Within r²SCAN, BiTi$_{5}$ in Cmmm is found to have a maximum local spin magnetic moment μ$_{spin}$ within a sphere of 1.24 Bohr magnetons.